Computed values

crystal; symmetry; case; expt.; method; result
CsMnHP3O10; C2; -; -; DFT-r2SCAN; ΔH_f -2.26 eV per atom
ZrSb; P6_3/mmc; -; -; DFT-r2SCAN; volume 25.6 Å3/atom
BaBOF3; P4_12_12; -; -; DFT-r2SCAN; theoretical density 4.81 g/cc
orthorhombic perovskite barium titanate; -; -; BaTiO3 (phase not stated): density 6.02 g/cm³ (with 0.45 wt% Fe2O3); DFT-PBE; "theoretical density 5.78 g/cc; formation energy with respect to competing phases -25 meV per atom; crystal binding energy relative to isolated atoms 6.41 eV per atom"
chromium(II) fluoride; P2_1/c; -; ordered moment 3.96 μB (distorted rutile, for Cr); r2SCAN+rVV10; "largest local moment 3.09 Bohr magnetons; saturation magnetization 1.22 T; lowest energy among non-FM spin configurations, referenced to FM 1 meV per magnetic atom"
PrTi3Bi4; Fmmm; -; -; DFT-r2SCAN; volume 24.3 Å3/atom
MgSrSi2N4; P-62c; -; -; DFT-r2SCAN; volume 13.6 Å3/atom
AgYSe2; I4_1/amd; -; -; HSEsol; magnetic moment per atom 0.00 Bohr magnetons per atom
Ga3Co16Ti8Ge4C2; I4/mmm; double counting: fixed, kelvin: 600; -; PBEsol+DMFT at 600 K with a fixed double counting; magnetic-ion contribution to the states at the poorer edge of the DMFT gap (0 if there is no gap or a wide band sets it) 0.0 %
Sc2Os3Al; P63/mmc; -; -; DFT-r2SCAN; "theoretical density 11.55 g/cc; crystal binding energy relative to isolated atoms 6.49 eV per atom; density of states at the Fermi energy 0.87 per eV per atom"
FeGdLaSi2; C2/m; -; -; DFT-PBE; "theoretical density 6.62 g/cc; crystal binding energy relative to isolated atoms 5.00 eV per atom; density of states at the Fermi energy 0.53 per eV per atom"
KNaCoO3; P21; -; -; DFT-HSE06; volume 16.2 Å3/atom